First-principles data

PBE0-D3(BJ)/SMD//B3LYP-D4 run on the aqueous cleavage of the Si-O bond of Si(CH2OH)(OH)2-OSiH3 (a cluster model of a low-k film or a silane's monolayer) by water (helped by H3PO4), 3 further explicit waters, etchant at 1 mol/L, associative path (remark: this method missed its lab check; in ωB97M-V/SMD it lies below a neighboring minimum, so is no barrier from that side; a structure keeps a stray imaginary mode) finished: ΔG_TS1 referenced to the separate reactants (Si–O bond making and H transfer, T = 25 °C) = 59.5 kJ mol⁻¹
r²SCAN-D4/SMD//B3LYP-D4 run on the aqueous cleavage of the Ge-H bond of GeH3-H by NH2O⁻, 3 further explicit waters, etchant at 1 mol/L, direct path with no adduct (remark: this method missed its lab check; no saddle was found, so a constrained structure stands in for it) finished: free energy of TS1 (forming Ge-O, breaking Ge-H) relative to isolated reactants at 25 °C = 122.6 kJ mol⁻¹
ωB97M-V/SMD//B3LYP-D4 run on aqueous cleavage of the Si-Si bond of SiF-Si at a corner of a ten-atom cage cut from silicon and capped with H, as on a (111) face (a cluster model of silicon) by acid hydrolysis with H3O⁺, microsolvated by 3 extra waters, 1 mol/L etchant, associative route (remark: this method missed its lab check; probably too high, as the hydronium must stay beside the bond) finished: ΔG_TS1 referenced to the separate reactants (Si–O bond making and H transfer, T = 25 °C) = 119.7 kJ mol⁻¹, ΔG of the first intermediate (adduct) vs. separated reactants at 25 °C = 115.1 kJ mol⁻¹, Gibbs energy of the 2nd intermediate with respect to the infinitely separated reactants at 25 °C (bond ruptured, new group attached to the centre) = 164.9 kJ mol⁻¹, ΔG(separated reactants → product complex) at 25 °C = -31.5 kJ mol⁻¹
r²SCAN-D4/SMD//B3LYP-D4 run on Si–Ge oxidation reaction between HO2⁻ and the Si(GeH3)(OH)2–GeH3 molecular cluster model of SiGe in aqueous solution, stepwise oxidation mechanism, 2 additional explicit waters, etchant concentration 1 mol/L (remark: this method missed its lab check; no saddle was found, so a constrained structure stands in for it) finished: Gibbs free energy of the first transition state (Si-O bond formation) relative to the separated reactants at 25 °C = 21.1 kJ mol⁻¹
ωB97M-V/C-PCM//B3LYP-D4 run on H2SO4-induced splitting of In(OH)2(H2O)-AsH2 (InAs model cluster) at its In–As bond under aqueous conditions, reactants plus 3 explicit H2O, preformed etchant complex conc. 1 M, incoming group attaches to the metal first (remark: this method missed its lab check; the vibrations don't confirm a saddle; includes the metal's uptake of water; the metal may hold too few waters) finished: Gibbs free energy of the first transition state (In-O bond formation) relative to the separated reactants at 25 °C = -88.4 kJ mol⁻¹
PBE0-D3(BJ)/SMD//B3LYP-D4 run on aq. HO2⁻ oxidation of Si(SiH3)F2-SiH3 (Si-Si bond, Si cluster model), 1 further explicit water, etchant at 1 mol/L, multistep oxidation (remark: this method missed its lab check; no saddle was found, so a constrained structure stands in for it; with so few waters the separated reactants lie too high, so the etchant seems too reactive) finished: Gibbs free energy of the first transition state (Si-O bond formation) relative to the separated reactants at 25 °C = 26.1 kJ mol⁻¹
r²SCAN-D4/SMD//B3LYP-D4 run on Si–Si scission by aqueous N(CH3)4⁺/OH⁻ in SiH(OH)2-SiH3 (Si cluster model), 1 M pre-complexed etchant, +3 explicit H2O, associative route (remark: this method missed its lab check; no saddle was found, so a constrained structure stands in for it) finished: Gibbs free energy of the first transition state (Si-O bond formation) relative to the separated reactants at 25 °C = 20.8 kJ mol⁻¹
ωB97M-V/SMD//B3LYP-D4 run on hydrolysis of Si(OSiH3)(OH)2–OH (a cluster mimicking SiO2) at the Si–O bond promoted by H3PO4(aq), microsolvated by 3 extra waters, 1 mol/L etchant, associative route (remark: this method missed its lab check; in ωB97M-V/SMD it lies below a neighboring minimum, so is no barrier from that side) finished: ΔG_TS1 referenced to the separate reactants (Si–O bond making and H transfer, T = 25 °C) = 69.2 kJ mol⁻¹, ΔG(separated reactants → TS2) for Si–O bond cleavage with 2 transfers of H at 25 °C = 79.0 kJ mol⁻¹
DLPNO-CCSD(T)/CBS//B3LYP-D4 plus ωB97M-V/SMD solvation run on aqueous-phase scission of the germanium–silicon bond in GeH2(SiH3)-SiH3 (a molecular model for SiGe) by the OH⁻ ion, no further explicit waters, etchant at 1 mol/L, direct path with no adduct (remark: this method missed its lab check; no saddle was found, so a constrained structure stands in for it; with so few waters the separated reactants lie too high, so the etchant seems too reactive) finished: free energy of TS1 (forming Ge-O, breaking Ge-Si) relative to isolated reactants at 25 °C = 76.4 kJ mol⁻¹
LC-ωPBE-D3(BJ)/SMD//B3LYP-D4 run on H2O2/HF-mediated oxidation of the Ge-Ge bond of GeH2(OH)-GeH3 (cluster model for Ge) in water, multi-step oxidation pathway, 3 extra explicit waters, 1 mol L⁻¹ pre-associated etchant (remark: this method missed its lab check; no saddle was found, so a constrained structure stands in for it) finished: ΔG_TS1 referenced to the separate reactants (Ge–O bond making and H transfer, T = 25 °C) = 56.8 kJ mol⁻¹
PBE0-D3(BJ)/SMD//B3LYP-D4 run on Si-Si oxidation step for Si in NH3/H2O2/H2O solution (cluster model: Si(SiH3)2F-SiH3), multi-step oxidation pathway, 3 extra explicit waters, 1 mol L⁻¹ pre-associated etchant (remark: this method missed its lab check; in ωB97M-V/SMD it lies below a neighboring minimum, so is no barrier from that side) finished: ΔG_TS1 referenced to the separate reactants (Si–O bond making and H transfer, T = 25 °C) = 27.9 kJ mol⁻¹
PBE0-D3(BJ)/SMD//B3LYP-D4 run on aqueous HF2⁻ attack on the Si-H bond of Si(SiH3)F2-H, a cluster model of silicon, in the presence of NH4⁺, 1 M pre-complexed etchant, +3 explicit H2O, associative route (remark: this method missed its lab check; no saddle was found, so a constrained structure stands in for it) finished: Gibbs free energy of the first transition state (Si-F bond formation) relative to the separated reactants at 25 °C = 31.9 kJ mol⁻¹
ωB97M-V/SMD//B3LYP-D4 run on oxidation of the Ge–Ge bond in the Ge model cluster Ge(GeH3)(OH)2-GeH3 by aqueous H2SO5, multi-step oxidation pathway, 3 extra explicit waters, 1 mol L⁻¹ pre-associated etchant (remark: this method missed its lab check; no saddle was found, so a constrained structure stands in for it) finished: ΔG_TS1 referenced to the separate reactants (Ge–O bond making and H transfer, T = 25 °C) = 49.4 kJ mol⁻¹
PBE0-D3(BJ)/SMD//B3LYP-D4 run on the aqueous cleavage of the Si-Si bond of Si(SiH3)F2-SiH3 (a cluster model of silicon) by HF2⁻, 2 further explicit waters, etchant at 1 mol/L, associative path (remark: this method missed its lab check; in ωB97M-V/SMD it lies below a neighboring minimum, so is no barrier from that side) finished: Gibbs free energy of the first transition state (Si-F bond formation) relative to the separated reactants at 25 °C = 27.4 kJ mol⁻¹, ΔG of TS3 vs. separated reactants (Si-O bond forming, 3 H transfers, 25 °C) = 57.8 kJ mol⁻¹
ωB97M-V/SMD//B3LYP-D4 run on aqueous acid attack by H3O⁺ on cluster-modeled low-k organosilicate (Si(CH3)(OH)2-OH) with hydrolytic Si-O bond rupture, microsolvated by 3 extra waters, 1 mol/L etchant, associative route (remark: this method missed its lab check; in ωB97M-V/SMD it lies below a neighboring minimum, so is no barrier from that side; probably too high, as the hydronium must stay beside the bond) finished: ΔG_TS1 referenced to the separate reactants (Si–O bond making and H transfer, T = 25 °C) = 71.7 kJ mol⁻¹, Gibbs free energy of TS2 (Si–O bond cleavage with H transfer) relative to the separated reactants at 25 °C = 68.8 kJ mol⁻¹
PBE0-D3(BJ)/SMD//B3LYP-D4 run on Ge–Ge bond-breaking reaction between water and Ge(GeH3)2(OH)-GeH3 (a cluster representing germanium) under aqueous conditions with NH3 as the assisting species, microsolvated by 3 extra waters, 1 mol/L etchant, associative route (remark: this method missed its lab check; in ωB97M-V/SMD it lies below a neighboring minimum, so is no barrier from that side) finished: ΔG_TS1 referenced to the separate reactants (Ge–O bond making and H transfer, T = 25 °C) = 49.6 kJ mol⁻¹
r²SCAN-D4/SMD//B3LYP-D4 run on water-induced Ge–O bond scission of GeH3-OH in aqueous medium, associative pathway in pure water, 3 extra explicit H2O (remark: this method missed its lab check; in ωB97M-V/SMD it lies below a neighboring minimum, so is no barrier from that side) finished: relative Gibbs free energy of TS1 (Ge-O bond forming and 2 H transfers, 25 °C, separated reactants set to zero) = 78.9 kJ mol⁻¹
PBE0-D3(BJ)/SMD//B3LYP-D4 run on OH⁻-induced Si–H bond rupture in Si(SiH3)2(OH)-H (a molecular model of silicon) in aqueous media, microsolvated by 3 extra waters, 1 mol/L etchant, associative route (remark: this method missed its lab check; no saddle was found, so a constrained structure stands in for it) finished: Gibbs free energy of the first transition state (Si-O bond formation) relative to the separated reactants at 25 °C = 35.7 kJ mol⁻¹, Gibbs energy at 25 °C of the second transition state, where the silicon–hydrogen bond breaks, referenced to infinitely separated reactants = 39.5 kJ mol⁻¹
ωB97M-V/SMD//B3LYP-D4 run on aqueous-phase scission of the silicon–oxygen bond in Si(OSiH3)F2-OSiH3 (a molecular model for SiO2) by the OH⁻ ion, microsolvated by 2 extra waters, 1 mol/L etchant, associative route (remark: this method missed its lab check) finished: ΔG_TS1 referenced to the separate reactants (Si–O bond making and H transfer, T = 25 °C) = 23.5 kJ mol⁻¹, relative Gibbs energy of the intermediate adduct (25 °C, separated reactants taken as zero) = -64.6 kJ mol⁻¹, Gibbs energy at 25 °C of the second transition state, where the silicon–oxygen bond breaks, referenced to infinitely separated reactants = -3.9 kJ mol⁻¹, ΔG(separated reactants → product complex) at 25 °C = -58.8 kJ mol⁻¹
ωB97M-V/SMD//B3LYP-D4 run on aqueous-phase scission of the silicon–tin bond in SiH2(OH)-SnH3 (a molecular model for SiGeSn) by the HF2⁻ ion, microsolvated by 3 extra waters, 1 mol/L etchant, associative route (remark: this method missed its lab check; no saddle was found, so a constrained structure stands in for it) finished: Gibbs free energy of the first transition state (Si-F bond formation) relative to the separated reactants at 25 °C = 41.7 kJ mol⁻¹
ωB97M-V/C-PCM//B3LYP-D4 run on neutral Ge–Si bond hydrolysis in GeF3–SiH3 (SiGe cluster model) in water, associative pathway in pure water, 3 extra explicit H2O (remark: this method missed its lab check) finished: relative Gibbs free energy of TS1 (Ge-O bond forming and 2 H transfers, 25 °C, separated reactants set to zero) = 58.2 kJ mol⁻¹, relative Gibbs energy of the intermediate adduct (25 °C, separated reactants taken as zero) = 22.1 kJ mol⁻¹, Gibbs free energy of TS2 (Ge–Si bond cleavage with H transfer) relative to the separated reactants at 25 °C = 192.5 kJ mol⁻¹
ωB97M-V/SMD//B3LYP-D4 run on HO2⁻(aq) oxidation of the Si–C bond of the SiC or SiCO cluster model SiF3–CH2SiH3, stepwise oxidation mechanism, 3 additional explicit waters, etchant concentration 1 mol/L (remark: this method missed its lab check; no saddle was found, so a constrained structure stands in for it; in ωB97M-V/SMD it lies below a neighboring minimum, so is no barrier from that side) finished: Gibbs free energy of the first transition state (Si-O bond formation) relative to the separated reactants at 25 °C = 20.9 kJ mol⁻¹
PBE0-D3(BJ)/SMD//B3LYP-D4 run on nucleophilic cleavage of the Si–Br bond in Si(SiH3)3–Br (a cluster model for Si following a halogen etch) by the F⁻ anion in aqueous media, microsolvated by 6 extra waters, 1 mol/L etchant, associative route (remark: this method missed its lab check; no saddle was found, so a constrained structure stands in for it) finished: Gibbs free energy of the first transition state (Si-F bond formation) relative to the separated reactants at 25 °C = 30.0 kJ mol⁻¹, Gibbs energy at 25 °C of the second transition state, where the silicon–bromine bond breaks, referenced to infinitely separated reactants = -23.2 kJ mol⁻¹
ωB97M-V/SMD//B3LYP-D4 run on aqueous Ge–Si oxidation reaction between H2SO5 and the GeH2(OH)–SiH3 molecular cluster model of SiGe, multi-step oxidation pathway, 3 extra explicit waters, 1 mol L⁻¹ pre-associated etchant (remark: this method missed its lab check; in ωB97M-V/SMD it lies below a neighboring minimum, so is no barrier from that side) finished: relative Gibbs free energy of TS1 (Si-O bond forming and 2 H transfers, 25 °C, separated reactants set to zero) = 69.8 kJ mol⁻¹